First-principles data

formula	symmetry	case	functional	remark	result
Se8 Te2 Zr5	No. 156	(0001) in-plane biaxial strain of -1%	r2SCAN+rVV10	-	lattice parameter a 3.788 Å; lattice parameter c 31.80 Å; crystallographic density Dx 5.644 g/cm^3; average nearest-neighbour interatomic distance 2.713 Å; minimum distance from Se to its nearest neighbors 2.664 Å; longest Se–neighbour distance in the first coordination sphere 2.695 Å
Mn4GeC2As	P-6m2	-	MACE-MPA-0 (machine-learned potential)	without LO-TO splitting	ω_max(Γ) 439 1/cm
Au1 Pt5	No. 189	at the lattice parameters of Pt₅Cu	EAM (force field)	-	c44 51.47 GPa; Poisson's ratio (Voigt–Reuss–Hill average) 0.400; polycrystalline longitudinal elastic wave velocity vl 4.319 km s⁻¹; vt (polycrystal) 1.766 km s⁻¹; elastic Debye temperature θD 244.4 K
Pt7Ni	I4/mmm	-	EAM (force field)	not the ground state	compression modulus 281 GPa